1. isolated Sc⁰–Cu⁰ atom pair, lowest unrestricted SCF solution located: scalar-relativistic r2SCAN net number of unpaired spins at a separation of 0.2 Å 4, net number of unpaired spins at a separation of 0.25 Å 2, net number of unpaired spins at a separation of 0.3 Å 2, net number of unpaired spins at a separation of 0.4 Å 0.00, net number of unpaired spins at a separation of 0.45 Å 0.00, net number of unpaired spins at a separation of 0.5 Å 2
2. *Al(CH3CH(CH2)CH3)3Cl → *Al(CH3CH(CH2)CH3)2Cl + *CH3CH(CH2)CH3 on Al3Ta(110) (Al-terminated): r2SCAN+rVV10//rev-vdW-DF2 (remark: the same calculation in rev-vdW-DF2 missed its lab check; an earlier saddle may be higher; only an estimate, as no saddle converged; further bonds break past the saddle) barrier height from the adsorbed reactant to the transition state 0.54 eV
3. Mo in Im-3m, #229, substitutional Al-Al pair on Mo sites, 108-site cell, d_pair = 3.15 Å, site-to-site distance 3.15 Å, 4 host neighbors in common: PBEsol on rescaled r2SCAN geometries (remark: the same calculation in r2SCAN missed its lab check on indium's pairs in Cu and Ag) E_bind (> 0 attractive, < 0 repulsive) -0.197 eV
4. amorphous SiO2 film surface with an areal OH density of 4.1/nm², reaction O-[C5H13O2Si]* + Ru(EtCp)(dmpd) → O-Ru(EtCp)* + [C5H13O2Si]dmpd (Ru(EtCp)(dmpd) = (2,4-dimethylpentadienyl)(ethylcyclopentadienyl)ruthenium) at a full inhibitor layer of trimethoxy(propyl)silane (bound by Si(nPr)(OMe)3 + H* → SiC5H13O2* + CH4O; 2.8 per nm²), 1.45 nm² supercell: r2SCAN+rVV10 (remark: not checked against measurements; a structure isn't fully relaxed; from a constrained structure, not a true saddle; one patch of a glass that a learned potential made; the slab has a lower form) ΔETS (vs. separated reactants) 4.86 eV, energy barrier with respect to the adsorbed state 5.50 eV